Computed values

At the LAK ΔSCF on r²SCAN geometries level, an O atom (neighbours Ga at 1.85 Å (which has 4 O), Zn at 1.96 Å (4 O), In at 2.18 Å (5 O), Ga at 2.34 Å (4 O); 2.41 Å from the defect) at an O vacancy holding one H (charge +1; as H on metal; the missing O was bonded to 1 In, 1 Ga and 2 Zn; nearest metals Ga at 1.9 Å, Zn at 2.0 Å, In at 2.3 Å, Zn at 2.6 Å and Ga at 3.5 Å) in low-density a-InGaZnO4 model with ρ = 5.53 g·cm⁻³ (remark: not checked against measurements; a learned potential made the glass; without the cell's charged background, about 0.2 eV higher per unit of positive charge) shows a XPS chemical shift ΔEb of the O 1s level relative to its mean in the defect-free film of 0.09 eV.